Br6 Mo1 Na2 (R-3), -4.5% axial strain in the [11-20] direction | r²SCAN+rVV10 | density of electronic states g(E) within roughly 0.2 eV on either side of the Fermi level: 0.360 states/eV per atom | DOS spin polarization near EF: 100 % | largest on-site spin moment: 1.673 Bohr magnetons | strain energy Es: 4.725 meV/atom | uniaxial normal stress (compression negative): -1.130 GPa
HfCuIn (Immm) | BLYP | density of electronic states g(E) within roughly 0.2 eV on either side of the Fermi level: 0.750 states/eV per atom
Al1 Cu1 Ga1 Ti1 (Pmmm), at the lattice parameters of HfCuGaAl | DFT-LDA | density of electronic states g(E) within roughly 0.2 eV on either side of the Fermi level: 0.471 states/eV per atom | average Fermi velocity: 4.448 10⁵ m/s
Cu3 Ni3 Sn2 (Fmmm), -1.5% biaxial strain parallel to (100) | HISS+SOC | density of electronic states g(E) within roughly 0.2 eV on either side of the Fermi level: 0.326 states/eV per atom | strain energy Es: 1.311 meV/atom | mean in-plane stress σ∥ (positive = tensile): -0.989 GPa
Co3 Y2 Zn1 (R-3m) | PBEsol+SOC | density of electronic states g(E) within roughly 0.2 eV on either side of the Fermi level: 1.211 states/eV per atom | largest on-site spin moment: 0.613 Bohr magnetons | largest magnitude of the atomic orbital moment μL: 0.064 Bohr magnetons
Mo1 Nb2 P4 Ta1 (Pmm2) | hybrid DFT (HSE06) | density of electronic states g(E) within roughly 0.2 eV on either side of the Fermi level: 0.260 states/eV per atom
C1 Sc2 (Pnnm) | DFT (PBEsol) | density of electronic states g(E) within roughly 0.2 eV on either side of the Fermi level: 1.119 states/eV per atom | polarization-averaged intraband plasma energy: 1.583 eV | directionally averaged resistivity–mean free path product: 25.52 10⁻¹⁶ Ω m² | energy difference ΔE with respect to the R-3m phase: 80.40 meV/atom
TiNbZn2 (P4/mmm), +2% uniaxial strain along [100], other dimensions held | HSE12 | density of electronic states g(E) within roughly 0.2 eV on either side of the Fermi level: 0.425 states/eV per atom | average Fermi velocity: 5.700 10⁵ m/s | strain energy Es: 4.093 meV/atom | uniaxial normal stress (compression negative): 4.148 GPa
Cu1 Nb1 Ru2 (Fm-3m) | r²SCAN-L | density of electronic states g(E) within roughly 0.2 eV on either side of the Fermi level: 1.210 states/eV per atom | average Fermi velocity: 3.075 10⁵ m/s
Ge1 Ir2 Zn1 (Fm-3m) | SOGGA | density of electronic states g(E) within roughly 0.2 eV on either side of the Fermi level: 0.397 states/eV per atom | average Fermi velocity: 3.654 10⁵ m/s | shear modulus (VRH average): 53.84 GPa | Young's modulus E in the Hill approximation: 151.0 GPa | stiffness matrix element C11: 294.9 GPa | stiffness matrix element C12: 236.7 GPa
Ba1 Ge2 Pd1 Si1 (I4mm), +2% biaxial strain parallel to (100) | DFT-LDA | density of electronic states g(E) within roughly 0.2 eV on either side of the Fermi level: 0.364 states/eV per atom | strain energy Es: 6.789 meV/atom | mean in-plane stress σ∥ (positive = tensile): 2.640 GPa
Ni2 Sn1 Ta1 (Fm-3m) | PBEsol+SOC | density of electronic states g(E) within roughly 0.2 eV on either side of the Fermi level: 0.492 states/eV per atom